Simulation summary

Crystal  Symmetry  Method  Result
YNi$_{2}$Ga$_{3}$  P6/mmm, hexagonal  r²SCAN  Fermi-level DOS projected onto Y 4d orbitals (per eV per Y atom) 0.51; Fermi-level DOS projected onto Ni 3d orbitals (per eV per Ni atom) 0.54; Fermi-level DOS projected onto Ga 4s orbitals (per eV per Ga atom) 0.020; Fermi-level DOS projected onto Ga 4p orbitals (per eV per Ga atom) 0.27
Ca$_{5}$Mg$_{2}$Al  Pbam, orthorhombic  r²SCAN  Fermi-level DOS projected onto Ca 3d orbitals (per eV per Ca atom) 0.65; Fermi-level DOS projected onto Al 3p orbitals (per eV per Al atom) 0.67
ThNi2P2  P4/nmm  r²SCAN  Fermi-level DOS projected onto Th 6d orbitals (per eV per Th atom) 0.18; Fermi-level DOS projected onto Th 5f orbitals (per eV per Th atom) 0.25; Fermi-level DOS projected onto Ni 3d orbitals (per eV per Ni atom) 0.49; Fermi-level DOS projected onto P 3p orbitals (per eV per P atom) 0.28
Ba$_{2}$LaS$_{3}$  P$\bar{3}$m1, trigonal  r²SCAN+rVV10  Fermi-level DOS projected onto Ba 5d orbitals (per eV per Ba atom) 0.29; Fermi-level DOS projected onto La 5d orbitals (per eV per La atom) 0.83; Fermi-level DOS projected onto La 4f orbitals (per eV per La atom) 0.13; Fermi-level DOS projected onto S 3p orbitals (per eV per S atom) 0.036
Pt$_{3}$Cu$_{6}$Au  P2$_{1}$/m, monoclinic  r²SCAN  Fermi-level DOS projected onto Pt 5d orbitals (per eV per Pt atom) 0.39; Fermi-level DOS projected onto Cu 3d orbitals (per eV per Cu atom) 0.15; Fermi-level DOS projected onto Au 5d orbitals (per eV per Au atom) 0.053
Zr$_{5}$Bi$_{4}$  I4/m, tetragonal  r²SCAN+rVV10  Fermi-level DOS projected onto Zr 4d orbitals (per eV per Zr atom) 1.17; Fermi-level DOS projected onto Bi 6s orbitals (per eV per Bi atom) 0.010; Fermi-level DOS projected onto Bi 6p orbitals (per eV per Bi atom) 0.18
TaMo5  P4/mmm  r²SCAN  Fermi-level DOS projected onto Ta 5d orbitals (per eV per Ta atom) 0.34; Fermi-level DOS projected onto Mo 4d orbitals (per eV per Mo atom) 0.45
Sr2AuZnN  P21/m  r²SCAN  Fermi-level DOS projected onto Sr 4d orbitals (per eV per Sr atom) 0.39; Fermi-level DOS projected onto Au 5d orbitals (per eV per Au atom) 0.037; Fermi-level DOS projected onto Zn 3d orbitals (per eV per Zn atom) 0.018; Fermi-level DOS projected onto N 2p orbitals (per eV per N atom) 0.25
ordered RuGe$_{0.2}$Si$_{0.8}$  P4/mmm, tetragonal  r²SCAN  Fermi-level DOS projected onto Ru 4d orbitals (per eV per Ru atom) 0.13; Fermi-level DOS projected onto Ge 4s orbitals (per eV per Ge atom) 0.061; Fermi-level DOS projected onto Ge 4p orbitals (per eV per Ge atom) 0.090; Fermi-level DOS projected onto Si 3p orbitals (per eV per Si atom) 0.060
ZrAu$_{3}$Zn  C2/m, monoclinic  r²SCAN  Fermi-level DOS projected onto Zr 4d orbitals (per eV per Zr atom) 0.56; Fermi-level DOS projected onto Au 5d orbitals (per eV per Au atom) 0.051; Fermi-level DOS projected onto Zn 3d orbitals (per eV per Zn atom) 0.006
Pd$_{3}$Bi$_{2}$Se  C2/c, monoclinic  r²SCAN  Fermi-level DOS projected onto Pd 4d orbitals (per eV per Pd atom) 0.24; Fermi-level DOS projected onto Bi 6s orbitals (per eV per Bi atom) 0.035; Fermi-level DOS projected onto Bi 6p orbitals (per eV per Bi atom) 0.36; Fermi-level DOS projected onto Se 4p orbitals (per eV per Se atom) 0.45
Y$_{5}$Cu$_{2}$Au$_{3}$Al$_{15}$  I4mm, tetragonal  r²SCAN  Fermi-level DOS projected onto Y 4d orbitals (per eV per Y atom) 0.44; Fermi-level DOS projected onto Cu 3d orbitals (per eV per Cu atom) 0.049; Fermi-level DOS projected onto Au 5d orbitals (per eV per Au atom) 0.046; Fermi-level DOS projected onto Al 3p orbitals (per eV per Al atom) 0.17
BaMg6Si2  P4/mmm  r²SCAN  Fermi-level DOS projected onto Ba 5d orbitals (per eV per Ba atom) 0.48; Fermi-level DOS projected onto Si 3p orbitals (per eV per Si atom) 0.24
La2RuCu3Ga4  P-4m2  r²SCAN  Fermi-level DOS projected onto La 5d orbitals (per eV per La atom) 0.79; Fermi-level DOS projected onto La 4f orbitals (per eV per La atom) 0.073; Fermi-level DOS projected onto Ru 4d orbitals (per eV per Ru atom) 0.81; Fermi-level DOS projected onto Cu 3d orbitals (per eV per Cu atom) 0.12; Fermi-level DOS projected onto Ga 4s orbitals (per eV per Ga atom) 0.041; Fermi-level DOS projected onto Ga 4p orbitals (per eV per Ga atom) 0.41
Pu$_{3}$Br$_{3}$F$_{5}$  P$\bar{6}$2m, hexagonal  r²SCAN+U  Fermi-level DOS projected onto Pu 6d orbitals (per eV per Pu atom) 0.028; Fermi-level DOS projected onto Pu 5f orbitals (per eV per Pu atom) 3.12; Fermi-level DOS projected onto Br 4p orbitals (per eV per Br atom) 0.034; Fermi-level DOS projected onto F 2p orbitals (per eV per F atom) 0.024
Sr2AgGe  P21/m  r²SCAN  Fermi-level DOS projected onto Sr 4d orbitals (per eV per Sr atom) 0.52; Fermi-level DOS projected onto Ag 4d orbitals (per eV per Ag atom) 0.042; Fermi-level DOS projected onto Ge 4s orbitals (per eV per Ge atom) 0.031; Fermi-level DOS projected onto Ge 4p orbitals (per eV per Ge atom) 0.80
La$_{4}$CoNi$_{3}$  Pmm2, orthorhombic  r²SCAN  Fermi-level DOS projected onto La 5d orbitals (per eV per La atom) 0.78; Fermi-level DOS projected onto La 4f orbitals (per eV per La atom) 0.076; Fermi-level DOS projected onto Co 3d orbitals (per eV per Co atom) 0.57; Fermi-level DOS projected onto Ni 3d orbitals (per eV per Ni atom) 0.30
La$_{3}$Co$_{4}$Ni$_{2}$  C2/m, monoclinic  r²SCAN  Fermi-level DOS projected onto La 5d orbitals (per eV per La atom) 0.46; Fermi-level DOS projected onto La 4f orbitals (per eV per La atom) 0.041; Fermi-level DOS projected onto Co 3d orbitals (per eV per Co atom) 0.51; Fermi-level DOS projected onto Ni 3d orbitals (per eV per Ni atom) 0.40
CaZn$_{2}$Al$_{6}$  P4/mmm, tetragonal  r²SCAN  Fermi-level DOS projected onto Ca 3d orbitals (per eV per Ca atom) 0.42; Fermi-level DOS projected onto Zn 3d orbitals (per eV per Zn atom) 0.010; Fermi-level DOS projected onto Al 3p orbitals (per eV per Al atom) 0.30
Sr2RhSi  R3m  r²SCAN+rVV10  Fermi-level DOS projected onto Sr 4d orbitals (per eV per Sr atom) 0.59; Fermi-level DOS projected onto Rh 4d orbitals (per eV per Rh atom) 0.67; Fermi-level DOS projected onto Si 3p orbitals (per eV per Si atom) 0.85
CrRuRh$_{6}$  P4/mmm, tetragonal  r²SCAN  Fermi-level DOS projected onto Cr 3d orbitals (per eV per Cr atom) 0.80; Fermi-level DOS projected onto Ru 4d orbitals (per eV per Ru atom) 1.38; Fermi-level DOS projected onto Rh 4d orbitals (per eV per Rh atom) 0.80
V3Rh3Ir2  Immm  r²SCAN  Fermi-level DOS projected onto V 3d orbitals (per eV per V atom) 1.06; Fermi-level DOS projected onto Rh 4d orbitals (per eV per Rh atom) 0.50; Fermi-level DOS projected onto Ir 5d orbitals (per eV per Ir atom) 0.46
ScRhIr$_{2}$B  P4/mmm, tetragonal  r²SCAN  Fermi-level DOS projected onto Sc 3d orbitals (per eV per Sc atom) 0.030; Fermi-level DOS projected onto Rh 4d orbitals (per eV per Rh atom) 0.92; Fermi-level DOS projected onto Ir 5d orbitals (per eV per Ir atom) 0.75; Fermi-level DOS projected onto B 2p orbitals (per eV per B atom) 0.017
ordered Zr$_{0.75}$Ti$_{0.25}$Sb  R3, rhombohedral  r²SCAN  Fermi-level DOS projected onto Zr 4d orbitals (per eV per Zr atom) 0.64; Fermi-level DOS projected onto Ti 3d orbitals (per eV per Ti atom) 1.10; Fermi-level DOS projected onto Sb 5s orbitals (per eV per Sb atom) 0.013; Fermi-level DOS projected onto Sb 5p orbitals (per eV per Sb atom) 0.12
Bi2Cr3O8  P63mc  r²SCAN+U  Fermi-level DOS projected onto Bi 6s orbitals (per eV per Bi atom) 0.013; Fermi-level DOS projected onto Bi 6p orbitals (per eV per Bi atom) 0.014; Fermi-level DOS projected onto Cr 3d orbitals (per eV per Cr atom) 0.47; Fermi-level DOS projected onto O 2p orbitals (per eV per O atom) 0.14
LaTcSiN  P4/nmm, tetragonal  r²SCAN  Fermi-level DOS projected onto La 5d orbitals (per eV per La atom) 0.21; Fermi-level DOS projected onto La 4f orbitals (per eV per La atom) 0.034; Fermi-level DOS projected onto Tc 4d orbitals (per eV per Tc atom) 1.07; Fermi-level DOS projected onto Si 3p orbitals (per eV per Si atom) 0.069; Fermi-level DOS projected onto N 2p orbitals (per eV per N atom) 0.037
La$_{5}$Mg$_{4}$In$_{4}$  I4/m, tetragonal  r²SCAN  Fermi-level DOS projected onto La 5d orbitals (per eV per La atom) 0.92; Fermi-level DOS projected onto La 4f orbitals (per eV per La atom) 0.084; Fermi-level DOS projected onto In 5s orbitals (per eV per In atom) 0.019; Fermi-level DOS projected onto In 5p orbitals (per eV per In atom) 0.48
CaPtBi  Pnma, orthorhombic  r²SCAN  Fermi-level DOS projected onto Ca 3d orbitals (per eV per Ca atom) 0.31; Fermi-level DOS projected onto Pt 5d orbitals (per eV per Pt atom) 0.29; Fermi-level DOS projected onto Bi 6s orbitals (per eV per Bi atom) 0.018; Fermi-level DOS projected onto Bi 6p orbitals (per eV per Bi atom) 0.49
Ca$_{3}$Ga$_{3}$Ge$_{3}$O$_{14}$  P321, trigonal  r²SCAN  Fermi-level DOS projected onto Ca 3d orbitals (per eV per Ca atom) 0.032; Fermi-level DOS projected onto Ga 4s orbitals (per eV per Ga atom) 0.001; Fermi-level DOS projected onto Ga 4p orbitals (per eV per Ga atom) 0.006; Fermi-level DOS projected onto Ge 4s orbitals (per eV per Ge atom) 0.001; Fermi-level DOS projected onto Ge 4p orbitals (per eV per Ge atom) 0.003; Fermi-level DOS projected onto O 2p orbitals (per eV per O atom) 0.52
TiVWMn  F$\bar{4}$3m, cubic  r²SCAN  Fermi-level DOS projected onto Ti 3d orbitals (per eV per Ti atom) 0.67; Fermi-level DOS projected onto V 3d orbitals (per eV per V atom) 0.71; Fermi-level DOS projected onto W 5d orbitals (per eV per W atom) 0.32; Fermi-level DOS projected onto Mn 3d orbitals (per eV per Mn atom) 0.55
Cu3ScTe4  P-43m  r²SCAN+rVV10  Fermi-level DOS projected onto Cu 3d orbitals (per eV per Cu atom) 0.53; Fermi-level DOS projected onto Sc 3d orbitals (per eV per Sc atom) 0.75; Fermi-level DOS projected onto Te 5s orbitals (per eV per Te atom) 0.011; Fermi-level DOS projected onto Te 5p orbitals (per eV per Te atom) 1.11
Y2Ni3AlSi4  P-4m2  r²SCAN  Fermi-level DOS projected onto Y 4d orbitals (per eV per Y atom) 0.40; Fermi-level DOS projected onto Ni 3d orbitals (per eV per Ni atom) 0.31; Fermi-level DOS projected onto Al 3p orbitals (per eV per Al atom) 0.11; Fermi-level DOS projected onto Si 3p orbitals (per eV per Si atom) 0.22